1. diamond cubic silicon, pair made of N at a substitutional site and B at a substitutional site, charge -1, spin 1/2, about C3v symmetry, nucleus: Si with 4 Si at 2.36 to 2.39 Å, 8.16 Å from the atom with the most spin, mean of 6 alike: HSE06 (remark: sensitive to the k-mesh) atomic spin population (Voronoi partitioning) 0.002 electrons, s-projected spin magnetization within the atom's PAW sphere 0.001 electrons